crystal, case, method, remark, "log10 γ (reaction probability per gas-phase collision with the surface, no blocking by the layer, 300 °C)"
reaction Ru(tmm)(CO)3* → Ru(CO)3* + tmm* on Ru(10-15) precovered with 2.4 tmm per nm², "1.69 nm² cell, tmm: trimethylenemethane", harmonic transition-state theory on RPBE//rev-vdW-DF2, "the barrier may be far too high, as the path may not begin at the reactant's lowest pose; may be too fast, as any rise to the separated fragments isn't counted", -19.2
reaction Rh(cod)(Cp)* → Rh(cyclo[CCHCHCHCH])(cod)* + H* on Rh(111) precovered with 7.6 CO per nm², "1.57 nm² cell, cod: 1,5-cyclooctadiene", harmonic transition-state theory on optB88-vdW//rev-vdW-DF2, "the same calculation in rev-vdW-DF2 missed its lab check on clean surfaces' barriers; any barrier to entering the layer is left out; may be too fast, as any rise to the separated fragments isn't counted", 0.0